DFT results

PET-MAD-S 1.6 (machine-learned potential) run on VTa2NbC4 [R3m] finished: volume = 10.6 Å^3/atom
DFT-PBEsol run on Ag2AlBO4 [I-4, #82] finished: Voigt–Reuss–Hill shear modulus = 39.44 GPa, Hill Young's modulus EH = 109.3 GPa, stiffness matrix element C11 = 226.2 GPa, stiffness matrix element C12 = 123.2 GPa, stiffness matrix element C13 = 138.2 GPa
vdW-DF2 run on (100)-oriented MgPtIn4 surface [I4/mcm, #140], 6.9 Å film (remark: doubtful: it includes the strain energy of another functional's geometry) finished: surface energy per unit area = 0.30 J/m²
DFT-PBEsol run on (110)-oriented RhPtGe surface [F-43m, #216], 6.1 Å film finished: computed band gap = 0.00 eV
DFT-HSE06 run on U2Co2Al [P4/mbm, #127], Fe-on-Co substitution (FeCo), 1 in 12 finished: electronic density of states near the Fermi level (within about 0.4 eV) = 0.799 states/eV per atom
DFT (LDA) run on Ti3WSi8 [C222], neutral Si vacancy (next to 5 Si, 4 Ti and 1 W), 24-atom cell, from the pure elements (remark: doubtful: it includes the strain energy of another functional's geometry) finished: formation energy E_f = 2.48 eV
HISS run on (11-20)-oriented strontium fluorotitanate surface [R-3m, #166], 14.3 Å film finished: CBM depth below vacuum = 4.05 eV
PBEsol+DMFT run on Pb2ZrNbO6 [R3m] finished: maximum dynamically screened moment of a d shell in the paramagnetic state = 0.375 μB, highest instantaneous on-site magnetic moment of the d electrons = 1.469 μB
SevenNet-l3i5 (machine-learned potential) run on (11-20)-oriented LaTiNi2Ge2 surface [P-3m1, #164], 8.2 Å film finished: surface energy per unit area = 1.19 J/m²
GW (G0W0@PBE) run on Ca2ScTaO6 [Fm-3m, #225] finished: computed band gap = 5.04 eV
DFT-r2SCAN run on (100)-oriented Zr2TiGe2 surface [P4/mbm, #127], 10.4 Å film finished: electronic density of states near the Fermi level (within about 0.2 eV) = 1.022 states/eV per atom
DFT-HSE06 run on TaVO5 [P4/n], (100) surface, 13.6 Å film finished: computed band gap = 3.11 eV
GW (G0W0@r2SCAN) run on Ca2Hf3O8 [C2/m, #12] finished: computed band gap = 6.41 eV
DFT-HSE06 run on NbRu5Al4 [P4/mmm], (110) surface, 8.6 Å film finished: vacuum work function = 4.69 eV
DFT-PBEsol run on Sn2ZnO3 [Pmn21] (remark: doubtful) finished: me* = 0.39 m₀
DFT-r2SCAN run on (001)-oriented HfW2TiO8 surface [Immm, #71], 10.3 Å film finished: surface energy per unit area = 1.24 J/m²